Simulation summary

An O atom (bonded to 3 In and 1 Ga; 3.48 Å from the defect) at an O vacancy (charge 0; the missing O was bonded to 1 In and 2 Ga; nearest metals Ga at 1.7 Å, Ga at 2.0 Å, In at 2.4 Å, In at 2.9 Å and Ga at 3.7 Å) in amorphous oxide of In and Ga in the atomic ratio 2:1 was studied in HSE06 on r2SCAN geometries (remark: such values missed their lab check; a learned potential made the glass; it may ionize in a larger cell; the sign means little, as η is near 1), where its quadrupole coupling C_Q of ¹⁷O equals 1.60 MHz.

Within r2SCAN, an O atom (bonded to 1 Ga and 2 Zn; 3.63 Å from the defect) at an O vacancy holding two H (charge 0; as two H on metals; the missing O was bonded to 1 In, 1 Ga and 1 Zn; nearest metals Zn at 2.1 Å, Ga at 2.2 Å, In at 2.6 Å, Ga at 2.8 Å and Zn at 3.1 Å) in a-InGaZnO (In:Ga:Zn = 1:4:1) (remark: such values missed their lab check; a learned potential made the glass) is found to have a quadrupole coupling C_Q of ¹⁷O of -3.48 MHz and a field-gradient asymmetry η of 0.86.

Within r2SCAN, an O atom (bonded to 1 Ga and 2 Zn; 2.70 Å from the defect) at an O vacancy (charge +2; the missing O was bonded to 1 In and 2 Ga; nearest metals Ga at 2.0 Å, In at 2.6 Å, Zn at 2.8 Å, Ga at 2.8 Å and Ga at 3.2 Å) in a-InGaZnO$_{4}$ at a low density of 5.24 g/cm³ (remark: such values missed their lab check; a learned potential made the glass; includes a lasting rearrangement of the glass) is found to have a quadrupole coupling C_Q of ¹⁷O of 5.21 MHz and a field-gradient asymmetry η of 0.32.

Within HSE06 on r2SCAN geometries, an O atom (bonded to 1 In and 3 Zn; 3.36 Å from the defect) at an O vacancy holding one H (charge +1; as H on metal; the missing O was bonded to 1 In and 2 Zn; nearest metals Zn at 1.8 Å, In at 2.0 Å, Zn at 2.6 Å, Zn at 3.4 Å and Zn at 3.4 Å) in a-InGaZnO (In:Ga:Zn = 2:1:3) (remark: such values missed their lab check; a learned potential made the glass) is found to have a quadrupole coupling C_Q of ¹⁷O of 2.81 MHz.

Within r2SCAN, an O atom (bonded to 4 In; 3.09 Å from the defect) at interstitial H (charge +1; as a hydroxyl; nearest metals In at 2.6 Å, In at 2.6 Å, In at 2.7 Å, Zn at 2.8 Å and Zn at 2.9 Å) in amorphous oxide of In and Zn in the atomic ratio 2:1 (remark: such values missed their lab check; a learned potential made the glass) is found to have a quadrupole coupling C_Q of ¹⁷O of 2.78 MHz and a field-gradient asymmetry η of 0.16.

An O atom (bonded to 2 In and 2 Ga; 3.92 Å from the defect) at an O vacancy holding two H (charge +2; as one H on metal and a hydroxyl; the missing O was bonded to 3 In and 1 Ga; nearest metals Ga at 2.0 Å, In at 2.1 Å, In at 2.2 Å, In at 2.4 Å and In at 3.6 Å) in amorphous oxide of In and Ga in the atomic ratio 3:1 was studied in LAK on r2SCAN geometries (remark: such values missed their lab check; a learned potential made the glass), where its quadrupole coupling C_Q of ¹⁷O equals 1.05 MHz.

An O atom (bonded to 3 Ga; 3.75 Å from the defect) at an O vacancy (charge +2; the missing O was bonded to 3 Ga; nearest metals Ga at 2.1 Å, Ga at 2.3 Å, Ga at 2.7 Å, Ga at 2.7 Å and Ga at 3.8 Å) in amorphous oxide of In and Ga in the atomic ratio 1:5 was studied in r2SCAN (remark: such values missed their lab check; a learned potential made the glass), where its quadrupole coupling C_Q of ¹⁷O equals 3.92 MHz and its field-gradient asymmetry η equals 0.84.

Within LAK on r2SCAN geometries, an O atom (bonded to 2 In and 2 Ga at 1.83 to 2.33 Å) in amorphous oxide of In and Ga in the atomic ratio 1:2 (quenched, defect-free, sample ID 3) (remark: such values missed their lab check; a learned potential made the glass) is found to have a quadrupole coupling C_Q of ¹⁷O of -2.15 MHz.

Within r2SCAN, an O atom (bonded to 4 In; 3.15 Å from the defect) (the lower in coupling of 2 such) at an O vacancy (charge 0; the missing O was bonded to 3 In and 1 Zn; nearest metals In at 2.1 Å, Zn at 2.1 Å, In at 2.1 Å, In at 2.4 Å and In at 3.8 Å) in amorphous oxide of In and Zn in the atomic ratio 5:1 (remark: such values missed their lab check; a learned potential made the glass; it may ionize in a larger cell) is found to have a quadrupole coupling C_Q of ¹⁷O of -2.45 MHz and a field-gradient asymmetry η of 0.62.

Within LAK on r2SCAN geometries, an O atom (bonded to 2 Ga and 2 Zn at 1.89 to 2.04 Å) in amorphous oxide of Ga and Zn in the atomic ratio 5:1 (quenched, defect-free, sample ID 7) (remark: such values missed their lab check; a learned potential made the glass) is found to have a quadrupole coupling C_Q of ¹⁷O of 2.97 MHz.

Within r2SCAN, an O atom (bonded to 1 In, 1 Ga and 2 Zn; 3.22 Å from the defect) at an O vacancy holding two H (charge +2; as one H on metal and a hydroxyl; the missing O was bonded to 2 In and 2 Zn; nearest metals Zn at 1.9 Å, In at 2.2 Å, In at 2.5 Å, Zn at 2.6 Å and Ga at 3.3 Å) in a-InGaZnO (In:Ga:Zn = 1:1:2) (remark: such values missed their lab check; a learned potential made the glass) is found to have a quadrupole coupling C_Q of ¹⁷O of 1.86 MHz and a field-gradient asymmetry η of 0.41.

Within r2SCAN with semicore states, an O atom (bonded to 2 In and 2 Zn at 2.02 to 2.26 Å) in amorphous In-Ga-Zn oxide (In:Ga:Zn = 4:1:1) (defect-free, quenched sample 7) (remark: such values missed their lab check; a learned potential made the glass) is found to have a quadrupole coupling C_Q of ¹⁷O of 3.06 MHz.

Within LAK on r2SCAN geometries, an O atom (bonded to 2 In, 1 Ga and 1 Zn; 3.95 Å from the defect) at an O vacancy holding one H (charge -1; as H on metal; the missing O was bonded to 2 In and 1 Ga; nearest metals In at 1.9 Å, In at 2.1 Å, Ga at 2.4 Å, Ga at 3.3 Å and Ga at 3.4 Å) in a-InGaZnO (In:Ga:Zn = 3:2:1) (remark: such values missed their lab check; a learned potential made the glass; it may ionize in a larger cell; metals trap two of the electrons, and in HSE06 such forms are almost never as stable as charge +1) is found to have a quadrupole coupling C_Q of ¹⁷O of -2.87 MHz.

Within LAK on r2SCAN geometries, an O atom (bonded to 3 In and 1 Zn; 3.54 Å from the defect) at interstitial H (charge -1; as a hydroxyl; nearest metals Zn at 2.2 Å, Zn at 2.4 Å, Zn at 2.5 Å, In at 2.7 Å and In at 2.7 Å) in amorphous oxide of In and Zn in the atomic ratio 1:2 (remark: such values missed their lab check; a learned potential made the glass; metals trap two of the electrons, and in HSE06 such forms are almost never as stable as charge +1; includes a lasting rearrangement of the glass; the sign means little, as η is near 1) is found to have a quadrupole coupling C_Q of ¹⁷O of -1.75 MHz.

Within LAK on r2SCAN geometries, an O atom (bonded to 2 In and 1 Ga; 2.69 Å from the defect) (the higher in coupling of 2 such) at an O vacancy holding two H (charge 0; as two H on metals; the missing O was bonded to 3 In and 1 Ga; nearest metals In at 1.9 Å, In at 2.1 Å, Ga at 2.4 Å, In at 2.5 Å and In at 3.9 Å) in amorphous oxide of In and Ga in the atomic ratio 1:1 (remark: such values missed their lab check; a learned potential made the glass) is found to have a quadrupole coupling C_Q of ¹⁷O of 4.11 MHz.

Within HSE06 on r2SCAN geometries, an O atom (bonded to 2 Ga and 2 Zn; to 1 Ga and 2 Zn without the defect; 1.99 Å from the defect) at an O vacancy holding two H (charge +2; as one H on metal and a hydroxyl; the missing O was bonded to 2 Ga and 1 Zn; nearest metals Ga at 1.5 Å, Zn at 2.4 Å, Ga at 2.5 Å, Zn at 3.1 Å and Zn at 3.3 Å) in amorphous Ga-Zn oxide (Ga:Zn = 1:1) (remark: such values missed their lab check; a learned potential made the glass) is found to have a quadrupole coupling C_Q of ¹⁷O of -1.93 MHz.